First-principles data

1. orthorhombic dicalcium cuprate in Immm, phosphorus at the oxygen position (next to 2 Cu), 1 in 15: DFT (LDA) N(E) within ~0.4 eV of E<sub>F</sub> 0.220 states/eV per atom
2. trigonal Cu<sub>2</sub>Al<sub>3</sub> in P-3m1, vanadium at the aluminum position (11-fold site), 1 in 18: optB86b-vdW N(E) within ~0.4 eV of E<sub>F</sub> 0.329 states/eV per atom, electron spin polarization in an energy window around E<sub>F</sub> 3.60 %, total spin moment m<sub>s</sub> of the cell 2.217 Bohr magnetons, largest on-site spin moment 1.863 Bohr magnetons
3. monoclinic La<sub>2</sub>Ag<sub>2</sub>Al<sub>3</sub> in C2/m: DFT-r2SCAN N(E) within ~0.4 eV of E<sub>F</sub> 0.592 states/eV per atom
4. tetragonal Pb<sub>2</sub>CdSSe<sub>2</sub> in I4mm, neutral lead interstitial, 30-atom cell: DFT-PBEsol N(E) within ~0.4 eV of E<sub>F</sub> 0.198 states/eV per atom
5. orthorhombic Sc<sub>5</sub>Co<sub>2</sub>Ag in Fmmm: DFT-r2SCAN N(E) within ~0.4 eV of E<sub>F</sub> 0.947 states/eV per atom
6. trigonal AgSnSb in P3m1: r²SCAN-L N(E) within ~0.4 eV of E<sub>F</sub> 0.439 states/eV per atom
7. tetragonal MoPt<sub>7</sub> in I4/mmm, neutral platinum vacancy (next to 12 Pt), 40-atom cell: r²SCAN+SOC N(E) within ~0.4 eV of E<sub>F</sub> 1.060 states/eV per atom
8. tetragonal Nb<sub>2</sub>VAu<sub>2</sub> in I4/mmm, neutral niobium on the gold site, 25-atom cell: AM05 N(E) within ~0.4 eV of E<sub>F</sub> 0.836 states/eV per atom
9. tetragonal MgTiPdIn in P4mm, neutral titanium on the indium site, 32-atom cell: r²SCAN+SOC N(E) within ~0.4 eV of E<sub>F</sub> 0.755 states/eV per atom
10. Hf9Zr6PSe20Te9 in P31m: HSE06+D3(BJ) N(E) within ~0.4 eV of E<sub>F</sub> 0.090 states/eV per atom
11. trigonal YScPd in P31m, tantalum at the scandium position, 1 in 9: DFT-HSE06 N(E) within ~0.4 eV of E<sub>F</sub> 0.747 states/eV per atom
12. rhombohedral Ta<sub>5</sub>WTiC<sub>7</sub> in R3m, niobium at the tantalum position (site 5 of 5), 20% Nb: vdW-DF-C09 N(E) within ~0.4 eV of E<sub>F</sub> 0.337 states/eV per atom
13. Ti2MoC2Si in P3m1, Ga substituting for Si (6-fold site), 1 in 8: DFT-PBEsol N(E) within ~0.4 eV of E<sub>F</sub> 0.391 states/eV per atom
14. cubic Fe<sub>2</sub>Al<sub>3</sub>Si in Fd-3m, gold at the iron position, 1 in 8: DFT-r2SCAN (remark: doubtful: the cells may be in different spin or electronic states, so their differences needn't come from the stated change) N(E) within ~0.4 eV of E<sub>F</sub> 0.413 states/eV per atom, total spin moment m<sub>s</sub> of the cell 3.98 Bohr magnetons
15. hcp iron in P6<sub>3</sub>/mmc, silver on a lattice site, 1 in 36: DFT-r2SCAN N(E) within ~0.4 eV of E<sub>F</sub> 0.921 states/eV per atom, electron spin polarization in an energy window around E<sub>F</sub> -69.91 %, total spin moment m<sub>s</sub> of the cell 96.26 Bohr magnetons, largest on-site spin moment 2.907 Bohr magnetons
16. tetragonal Ag<sub>4</sub>Al<sub>3</sub> in I4mm: DFT-PBEsol N(E) within ~0.4 eV of E<sub>F</sub> 0.334 states/eV per atom
17. cubic CrRu<sub>2</sub>Be in Fm-3m: DFT-HSE06 N(E) within ~0.4 eV of E<sub>F</sub> 0.249 states/eV per atom
18. WC-type molybdenum mononitride in P-6m2, bromine at the nitrogen position, 12.5% Br: DFT-r2SCAN N(E) within ~0.4 eV of E<sub>F</sub> 0.395 states/eV per atom
19. Y3GeC in Cmcm, neutral Ge-on-C antisite, 30-atom cell: DFT-r2SCAN N(E) within ~0.4 eV of E<sub>F</sub> 0.674 states/eV per atom
20. AlB2-type TaB2 in P6/mmm, Nb substituting for Ta, 1 in 8: optB88-vdW N(E) within ~0.4 eV of E<sub>F</sub> 0.320 states/eV per atom
21. tetragonal ordered LaPd<sub>2</sub>Sb<sub>1.5</sub>As<sub>0.5</sub> in P-4m2, neutral palladium vacancy (site 2 of 3), 30-atom cell: DFT-PBEsol N(E) within ~0.4 eV of E<sub>F</sub> 0.408 states/eV per atom
22. tetragonal Ir<sub>2</sub>Ni<sub>4</sub>GaSi in P-4m2, arsenic at the silicon position, 1 in 4: DFT-PBEsol N(E) within ~0.4 eV of E<sub>F</sub> 1.037 states/eV per atom, electron spin polarization in an energy window around E<sub>F</sub> -17.73 %, total spin moment m<sub>s</sub> of the cell 5.32 Bohr magnetons, largest on-site spin moment 0.435 Bohr magnetons
23. ZrIrPt2 in P4/mmm: BEEF-vdW N(E) within ~0.4 eV of E<sub>F</sub> 0.553 states/eV per atom
24. monoclinic WTi<sub>2</sub>SiC<sub>4</sub> in Pm, neutral silicon interstitial, 32-atom cell: HISS N(E) within ~0.4 eV of E<sub>F</sub> 0.217 states/eV per atom
25. monoclinic Zr<sub>2</sub>InN in P2<sub>1</sub>/m, carbon at the nitrogen position, 1 in 8: DFT (LDA) N(E) within ~0.4 eV of E<sub>F</sub> 0.516 states/eV per atom
26. tetragonal Mg<sub>2</sub>Ga<sub>5</sub> in I4/mmm, neutral magnesium on the gallium site (9-fold site), 28-atom cell: DFT-PBEsol N(E) within ~0.4 eV of E<sub>F</sub> 0.277 states/eV per atom
27. orthorhombic ordered CoAs<sub>0.25</sub>Sb<sub>0.75</sub> in Pmm2: BEEF-vdW N(E) within ~0.4 eV of E<sub>F</sub> 0.714 states/eV per atom
28. WMn2 in Fd-3m, Fe substituting for Mn, 1 in 16: r²SCAN+rVV10 N(E) within ~0.4 eV of E<sub>F</sub> 1.171 states/eV per atom
29. orthorhombic Ba<sub>2</sub>Au<sub>4</sub>Sn<sub>3</sub>Sb in C222, potassium at the barium position, 1 in 6: SG4 N(E) within ~0.4 eV of E<sub>F</sub> 0.458 states/eV per atom
30. MnGa2SbO8 in Cmmm, neutral O vacancy (next to 1 Ga, 1 Mn and 1 Sb), 24-atom cell: DFT-PBEsol N(E) within ~0.4 eV of E<sub>F</sub> 0.071 states/eV per atom, electron spin polarization in an energy window around E<sub>F</sub> 55.23 %, total spin moment m<sub>s</sub> of the cell 6 Bohr magnetons, largest on-site spin moment 2.470 Bohr magnetons
31. hexagonal ordered Ge<sub>0.5</sub>SiSn<sub>0.5</sub>C in P6<sub>3</sub>mc: OFR2 N(E) within ~0.4 eV of E<sub>F</sub> 0.136 states/eV per atom
32. orthorhombic Sr<sub>2</sub>AgGa<sub>3</sub> in Fmmm, aluminum at the gallium position (site 1 of 2), 1 in 18: DFT-r2SCAN N(E) within ~0.4 eV of E<sub>F</sub> 0.549 states/eV per atom